Computed values

We ran r2SCAN+U shifted to the HSE06 gap on MnP2O7 (space group P-1) and found that its threshold energy for direct absorption of 1 per micrometer is 3.69 eV, its calculated absorption onset energy minus bandgap is 0.08 eV, its threshold energy for direct absorption of 10 per micrometer is 3.81 eV, its direct absorption coefficient at 589 nm is 0.00 per μm and its photovoltaic efficiency limit of a 0.5 μm film from direct optical transitions is 0.6 %. When BaCaPa2O7 (space group #119) is calculated with r2SCAN shifted to the HSE06 gap, the threshold energy for direct absorption of 1 per micrometer is 5.48 eV, the calculated absorption onset energy minus bandgap is 0.43 eV, the threshold energy for direct absorption of 10 per micrometer is 5.81 eV, the direct absorption coefficient at 589 nm is 0.00 per μm and the photovoltaic efficiency limit of a 0.5 μm film from direct optical transitions is 0.0 %. We ran r2SCAN+rVV10 shifted to the HSE06 gap on CsRbS (space group #129) and found that its threshold energy for direct absorption of 1 per micrometer is 3.51 eV, its calculated absorption onset energy minus bandgap is 0.55 eV, its threshold energy for direct absorption of 10 per micrometer is 3.83 eV, its direct absorption coefficient at 589 nm is 0.00 per μm and its photovoltaic efficiency limit of a 0.5 μm film from direct optical transitions is 1.1 %. When SrLaCuGaO5 (space group Cc) is calculated with r2SCAN shifted to the HSE06 gap, the threshold energy for direct absorption of 1 per micrometer is 3.74 eV, the calculated absorption onset energy minus bandgap is 0.71 eV, the threshold energy for direct absorption of 10 per micrometer is 3.84 eV, the direct absorption coefficient at 589 nm is 0.00 per μm and the photovoltaic efficiency limit of a 0.5 μm film from direct optical transitions is 0.3 %. We ran r2SCAN+rVV10 shifted to the HSE06 gap on C2H6K3O8P (space group P-1) and found that its threshold energy for direct absorption of 1 per micrometer is 7.00 eV, its calculated absorption onset energy minus bandgap is 0.34 eV, its threshold energy for direct absorption of 10 per micrometer is 7.83 eV, its direct absorption coefficient at 589 nm is 0.00 per μm and its photovoltaic efficiency limit of a 0.5 μm film from direct optical transitions is 0.0 %. When GdClF2 (space group Cmcm) is calculated with r2SCAN shifted to the HSE06 gap, the threshold energy for direct absorption of 1 per micrometer is 6.62 eV, the calculated absorption onset energy minus bandgap is 0.20 eV, the threshold energy for direct absorption of 10 per micrometer is 7.41 eV, the direct absorption coefficient at 589 nm is 0.00 per μm and the photovoltaic efficiency limit of a 0.5 μm film from direct optical transitions is 0.0 %. We ran r2SCAN shifted to the HSE06 gap on KNiAu3(CN)6 (space group #149) and found that its threshold energy for direct absorption of 1 per micrometer is 2.89 eV, its calculated absorption onset energy minus bandgap is 0.03 eV, its threshold energy for direct absorption of 10 per micrometer is 3.22 eV, its direct absorption coefficient at 589 nm is 0.00 per μm and its photovoltaic efficiency limit of a 0.5 μm film from direct optical transitions is 5.7 %. We ran r2SCAN shifted to the HSE06 gap on K2TlNbO4 (space group #42) and found that its threshold energy for direct absorption of 1 per micrometer is 4.44 eV, its calculated absorption onset energy minus bandgap is 0.51 eV, its threshold energy for direct absorption of 10 per micrometer is 4.45 eV, its direct absorption coefficient at 589 nm is 0.00 per μm and its photovoltaic efficiency limit of a 0.5 μm film from direct optical transitions is 0.0 %. When Rb2MnU3O11 (space group #167) is calculated with r2SCAN+U shifted to the HSE06 gap, the threshold energy for direct absorption of 1 per micrometer is 3.09 eV, the calculated absorption onset energy minus bandgap is 0.00 eV, the threshold energy for direct absorption of 10 per micrometer is 3.62 eV, the direct absorption coefficient at 589 nm is 0.00 per μm and the photovoltaic efficiency limit of a 0.5 μm film from direct optical transitions is 3.5 %. When BaMn(PO4)2 (space group P-3) is calculated with r2SCAN+U shifted to the HSE06 gap, the threshold energy for direct absorption of 1 per micrometer is 3.72 eV, the calculated absorption onset energy minus bandgap is 0.12 eV, the threshold energy for direct absorption of 10 per micrometer is 3.73 eV, the direct absorption coefficient at 589 nm is 0.00 per μm and the photovoltaic efficiency limit of a 0.5 μm film from direct optical transitions is 0.5 %. We ran r2SCAN+U shifted to the HSE06 gap on Mg3FeO4 (space group #69) and found that its threshold energy for direct absorption of 1 per micrometer is 4.65 eV, its calculated absorption onset energy minus bandgap is 1.32 eV, its threshold energy for direct absorption of 10 per micrometer is 5.66 eV, its direct absorption coefficient at 589 nm is 0.00 per μm and its photovoltaic efficiency limit of a 0.5 μm film from direct optical transitions is 0.1 %. We ran r2SCAN shifted to the HSE06 gap on NaY2BiO6 (space group #146) and found that its threshold energy for direct absorption of 1 per micrometer is 3.58 eV, its calculated absorption onset energy minus bandgap is 0.13 eV, its threshold energy for direct absorption of 10 per micrometer is 3.93 eV, its direct absorption coefficient at 589 nm is 0.00 per μm and its photovoltaic efficiency limit of a 0.5 μm film from direct optical transitions is 0.9 %. When La2SnBr8 (space group #12) is calculated with r2SCAN+rVV10 shifted to the HSE06 gap, the threshold energy for direct absorption of 1 per micrometer is 3.43 eV, the calculated absorption onset energy minus bandgap is 0.23 eV, the threshold energy for direct absorption of 10 per micrometer is 3.61 eV, the direct absorption coefficient at 589 nm is 0.00 per μm and the photovoltaic efficiency limit of a 0.5 μm film from direct optical transitions is 1.5 %. We ran r2SCAN shifted to the HSE06 gap + spin-orbit coupling on PbZn2F6 (space group #162) and found that its threshold energy for direct absorption of 1 per micrometer is 5.70 eV, its calculated absorption onset energy minus bandgap is 0.34 eV, its threshold energy for direct absorption of 10 per micrometer is 5.81 eV, its direct absorption coefficient at 589 nm is 0.00 per μm and its photovoltaic efficiency limit of a 0.5 μm film from direct optical transitions is 0.0 %. When Li3Mn(PO4)2 (space group #15) is calculated with r2SCAN+U shifted to the HSE06 gap, the threshold energy for direct absorption of 1 per micrometer is 3.79 eV, the calculated absorption onset energy minus bandgap is 0.19 eV, the threshold energy for direct absorption of 10 per micrometer is 4.84 eV, the direct absorption coefficient at 589 nm is 0.00 per μm and the photovoltaic efficiency limit of a 0.5 μm film from direct optical transitions is 0.3 %. When RbTlSO4 (space group #63) is calculated with r2SCAN shifted to the HSE06 gap, the threshold energy for direct absorption of 1 per micrometer is 4.73 eV, the calculated absorption onset energy minus bandgap is 0.04 eV, the threshold energy for direct absorption of 10 per micrometer is 5.88 eV, the direct absorption coefficient at 589 nm is 0.00 per μm and the photovoltaic efficiency limit of a 0.5 μm film from direct optical transitions is 0.0 %. We ran r2SCAN shifted to the HSE06 gap on CmNbO4 (space group #13) and found that its threshold energy for direct absorption of 1 per micrometer is 4.81 eV, its calculated absorption onset energy minus bandgap is 0.22 eV, its threshold energy for direct absorption of 10 per micrometer is 4.93 eV, its direct absorption coefficient at 589 nm is 0.00 per μm and its photovoltaic efficiency limit of a 0.5 μm film from direct optical transitions is 0.0 %. When Li2Co(PO4)F (space group #62) is calculated with r2SCAN+U shifted to the HSE06 gap, the threshold energy for direct absorption of 1 per micrometer is 5.13 eV, the calculated absorption onset energy minus bandgap is 0.27 eV, the threshold energy for direct absorption of 10 per micrometer is 6.17 eV, the direct absorption coefficient at 589 nm is 0.00 per μm and the photovoltaic efficiency limit of a 0.5 μm film from direct optical transitions is 0.0 %. We ran r2SCAN+U shifted to the HSE06 gap on Na3Li3CoF8 (space group C2/m) and found that its threshold energy for direct absorption of 1 per micrometer is 7.08 eV, its calculated absorption onset energy minus bandgap is 2.11 eV, its threshold energy for direct absorption of 10 per micrometer is 9.01 eV, its direct absorption coefficient at 589 nm is 0.00 per μm and its photovoltaic efficiency limit of a 0.5 μm film from direct optical transitions is 0.0 %. We ran r2SCAN shifted to the HSE06 gap on NaLi2NpO4 (space group #8) and found that its threshold energy for direct absorption of 1 per micrometer is 3.61 eV, its calculated absorption onset energy minus bandgap is 0.48 eV, its threshold energy for direct absorption of 10 per micrometer is 5.26 eV, its direct absorption coefficient at 589 nm is 0.00 per μm and its photovoltaic efficiency limit of a 0.5 μm film from direct optical transitions is 0.8 %. When Ba2EuPaO6 (space group #14) is calculated with r2SCAN shifted to the HSE06 gap, the threshold energy for direct absorption of 1 per micrometer is 3.49 eV, the calculated absorption onset energy minus bandgap is 0.04 eV, the threshold energy for direct absorption of 10 per micrometer is 3.57 eV, the direct absorption coefficient at 589 nm is 0.00 per μm and the photovoltaic efficiency limit of a 0.5 μm film from direct optical transitions is 1.1 %. We ran r2SCAN+rVV10 shifted to the HSE06 gap on TcO3Cl (space group P21/c) and found that its threshold energy for direct absorption of 1 per micrometer is 4.42 eV, its calculated absorption onset energy minus bandgap is 0.06 eV, its threshold energy for direct absorption of 10 per micrometer is 4.49 eV, its direct absorption coefficient at 589 nm is 0.00 per μm and its photovoltaic efficiency limit of a 0.5 μm film from direct optical transitions is 0.0 %. When Rb6AuI2Br3 (space group #12) is calculated with r2SCAN+rVV10 shifted to the HSE06 gap, the threshold energy for direct absorption of 1 per micrometer is 4.03 eV, the calculated absorption onset energy minus bandgap is 0.05 eV, the threshold energy for direct absorption of 10 per micrometer is 4.03 eV, the direct absorption coefficient at 589 nm is 0.00 per μm and the photovoltaic efficiency limit of a 0.5 μm film from direct optical transitions is 0.0 %. We ran r2SCAN+U+rVV10 shifted to the HSE06 gap on Ag2MnCl4 (space group #121) and found that its threshold energy for direct absorption of 1 per micrometer is 3.72 eV, its calculated absorption onset energy minus bandgap is 0.05 eV, its threshold energy for direct absorption of 10 per micrometer is 5.42 eV, its direct absorption coefficient at 589 nm is 0.00 per μm and its photovoltaic efficiency limit of a 0.5 μm film from direct optical transitions is 0.5 %. When Al4SnS7 (space group #31) is calculated with r2SCAN shifted to the HSE06 gap, the threshold energy for direct absorption of 1 per micrometer is 3.98 eV, the calculated absorption onset energy minus bandgap is 0.11 eV, the threshold energy for direct absorption of 10 per micrometer is 4.18 eV, the direct absorption coefficient at 589 nm is 0.00 per μm and the photovoltaic efficiency limit of a 0.5 μm film from direct optical transitions is 0.0 %. When Mg3(BO3)(OH)2F (space group #6) is calculated with r2SCAN shifted to the HSE06 gap, the threshold energy for direct absorption of 1 per micrometer is 6.18 eV, the calculated absorption onset energy minus bandgap is 0.37 eV, the threshold energy for direct absorption of 10 per micrometer is 8.89 eV, the direct absorption coefficient at 589 nm is 0.00 per μm and the photovoltaic efficiency limit of a 0.5 μm film from direct optical transitions is 0.0 %. When RbNaAl2Br8 (space group #148) is calculated with r2SCAN+rVV10 shifted to the HSE06 gap, the threshold energy for direct absorption of 1 per micrometer is 5.68 eV, the calculated absorption onset energy minus bandgap is 0.11 eV, the threshold energy for direct absorption of 10 per micrometer is 6.45 eV, the direct absorption coefficient at 589 nm is 0.00 per μm and the photovoltaic efficiency limit of a 0.5 μm film from direct optical transitions is 0.0 %. When Ge2SiF8 (space group C2/m) is calculated with r2SCAN+rVV10 shifted to the HSE06 gap, the threshold energy for direct absorption of 1 per micrometer is 6.22 eV, the calculated absorption onset energy minus bandgap is 0.10 eV, the threshold energy for direct absorption of 10 per micrometer is 6.61 eV, the direct absorption coefficient at 589 nm is 0.00 per μm and the photovoltaic efficiency limit of a 0.5 μm film from direct optical transitions is 0.0 %. When CsDyGeI6 (space group #149) is calculated with r2SCAN+rVV10 shifted to the HSE06 gap (remark: 4f levels left out), the threshold energy for direct absorption of 1 per micrometer is 3.82 eV, the calculated absorption onset energy minus bandgap is 0.01 eV, the threshold energy for direct absorption of 10 per micrometer is 3.83 eV, the direct absorption coefficient at 589 nm is 0.00 per μm and the photovoltaic efficiency limit of a 0.5 μm film from direct optical transitions is 0.2 %. When Li4Ca3Ge2N6 (space group #12) is calculated with r2SCAN shifted to the HSE06 gap, the threshold energy for direct absorption of 1 per micrometer is 3.94 eV, the calculated absorption onset energy minus bandgap is 0.12 eV, the threshold energy for direct absorption of 10 per micrometer is 4.45 eV, the direct absorption coefficient at 589 nm is 0.00 per μm and the photovoltaic efficiency limit of a 0.5 μm film from direct optical transitions is 0.0 %. We ran r2SCAN shifted to the HSE06 gap on Zr2ON2 (space group #1) and found that its threshold energy for direct absorption of 1 per micrometer is 3.24 eV, its calculated absorption onset energy minus bandgap is 0.49 eV, its threshold energy for direct absorption of 10 per micrometer is 3.87 eV, its direct absorption coefficient at 589 nm is 0.00 per μm and its photovoltaic efficiency limit of a 0.5 μm film from direct optical transitions is 2.9 %. When CsTlAg2Br4 (space group #23) is calculated with r2SCAN shifted to the HSE06 gap + spin-orbit coupling, the threshold energy for direct absorption of 1 per micrometer is 3.71 eV, the calculated absorption onset energy minus bandgap is 0.65 eV, the threshold energy for direct absorption of 10 per micrometer is 4.06 eV, the direct absorption coefficient at 589 nm is 0.00 per μm and the photovoltaic efficiency limit of a 0.5 μm film from direct optical transitions is 0.6 %.